First-principles data

Task: estimate the r²SCAN ΔSCF on r²SCAN+rVV10 geometries result for a C atom (in a molecule with no bond to the surface; bonded to 2 H and 2 C; one of 2 alike) of intact adsorbed (1,3-cyclohexadiene)(methylcyclopentadienyl)iridium on (101)-oriented α-cristobalite SiO₂ with a single-silanol surface concentration of 4.9 × 10¹⁴ cm⁻² (adsorbate coverage of 0.61 per nm²) (remark: its lab check passed, but had no case like this).
Answer: core-level C 1s binding energy (from the vacuum level of the adsorbate-free surface, calibrated to one measured line) 289.98 eV

Q: What does HSE06 ΔSCF on r²SCAN+rVV10 geometries give for a C atom (bonded to 2 H, N and C; one of 2 alike) of intact adsorbed SiH3(NEt2) on non-crystalline HfO₂ carrying 6.7 OH per nm² of surface (adsorbate coverage of 0.84 per nm²) (remark: its lab check passed, but had no case like this; one small patch, and a learned potential made the glass)?
A: The core-level C 1s binding energy (from the vacuum level of the adsorbate-free surface, calibrated to one measured line) is 290.46 eV.